Calculated properties

crystal; space group; case; method; remark; result
AlGaInN6Sc3; Cm, No. 8; -; r2SCAN meta-GGA; -; average volume per atom 11 Å^3/atom
GeSi4C; Imm2; -; SevenNet-0 (machine-learned potential); "doubtful: it relaxed to a cell whose proportions differ from the given one's by over 8%; without LO-TO splitting"; highest optical phonon frequency at Γ 608 cm^-1
C54 TiGe2; Fddd; (010) surface, 6.4 Å film; DFT (PBEsol); -; electron work function 4.6 eV
Ga2AlN2P; P3m1; -; PBE+D3(BJ); -; DOS near EF (about ±0.4 eV) 0.068 states/eV per atom
LaY; P3m1, No. 156; -; SevenNet-0 (machine-learned potential); -; bulk modulus B 30 GPa
Al3NP2; P3m1; (11-20) surface, 7.2 Å film; HSE06 hybrid DFT; -; calculated bandgap energy 2.3 eV
GeMoSi3W; P4mm, No. 99; neutral Si-on-W antisite (Si_W), simulation box of 24 atoms; BLYP; -; DOS near EF (about ±0.4 eV) 0.280 states/eV per atom
S6Sn2Ti; C2/m, No. 12; -; PET-OMAD-S+D3(BJ) (machine-learned potential); without LO-TO splitting; highest optical phonon frequency at Γ 356 cm^-1
Al5InN6; P3m1, No. 156; substitutional O impurity at the N site (O_N) (site 2 of 6), with 4.17% oxygen; DFT (PBEsol); -; "lattice constant a 3.174 Å; c lattice constant 15.55 Å; avg. dopant–NN distance (4 neighbors) 1.974 Å; relative change in mean atomic volume 0.582 %"
CuAu-ordered InGaP2; P-4m2; neutral P-on-Ga antisite, 32-atom cell, from the pure elements; SevenNet-0 (machine-learned potential); -; defect formation enthalpy ΔHf 1.3 eV
Sb2Se2Te; R-3m, No. 166; -; PBE+D3; -; me* 0.10 m_e
anti-CdI2-type dititanium oxide; P-3m1, No. 164; substitutional W impurity at the Ti site (W_Ti), with 5.56% tungsten; DFT (PBE); -; DOS near EF (about ±0.4 eV) 0.457 states/eV per atom
CoNiSi2; Pmn2_1, No. 31; -; r2SCAN meta-GGA; -; "lattice constant a 3.173 Å; lattice parameter b 5.132 Å; c lattice constant 5.734 Å; calculated density 6.181 g/cc; ⟨dNN⟩ 2.258 Å; minimum nearest-neighbour distance 2.243 Å"
ordered In0.5Ga0.5N; P3m1, No. 156; substitutional Sn impurity at the Ga site (Sn_Ga), sublattice concentration 1/9; DFT (PBE); -; energy of substitution 1.4 eV
Ag2As2Ce; P-3m1, No. 164; (11-20)-oriented surface, slab thickness = 8.7 Å; DFT (PBE); -; IP 4.2 eV
Al2GaN4Sc; Pm, No. 6; neutral Al vacancy (V_Al) (site 2 of 2), 32-atom cell, μi = μi(pure element); r²SCAN+D3(BJ)-ATM; doubtful: it includes the strain energy of another functional's geometry; defect formation enthalpy ΔHf 9.2 eV
HfO2; P42/nmc; (100) surface, 8.9 Å film; r2SCAN meta-GGA; -; surface energy 1.7 J/m²
ordered Ga0.5Al0.5As; -; film, in (11-20) orientation,, t_film ≈ 10 Å, surface ∥ parent {110}_cubic, outermost As → P; PBE0@PBE; -; IP 6.0 eV
MgZn2Te3; P3m1; (11-20) surface, 4.4 Å film; HSE06@PBE; -; calculated smallest direct gap 3.328 eV
W2Mo3; C2/m; (100) surface, 6.4 Å film; DFT (PBE); -; DOS near EF (about ±0.2 eV) 1.032 states/eV per atom
Sc2In; P63/mmc; neutral In vacancy, 36-atom cell; DFT-LDA; doubtful: the average over energy may be far from the value at the Fermi level itself, and can even change the other way; DOS near EF (about ±0.4 eV) 1.208 states/eV per atom
SnCu; -; (10-10) film, about 7 Å thick, with Bi for the outermost Sn; PW91; doubtful; DOS near EF (about ±0.2 eV) 0.279 states/eV per atom
ordered Hf0.25Zr0.75N; Pmmm, No. 47; substitutional O impurity at the N site (O_N) (site 3 of 3), sublattice concentration 1/16; DFT (PBE); -; "lattice constant a 3.239 Å; lattice parameter b 4.582 Å; c lattice constant 6.488 Å; avg. dopant–NN distance (6 neighbors) 2.369 Å; relative change in mean atomic volume 0.114 %"
HfSb4SrZn4; P2/m, No. 10; -; MACE-MPA-0 (machine-learned potential); doubtful: it relaxed to a cell whose proportions differ from the given one's by over 8%; average volume per atom 24 Å^3/atom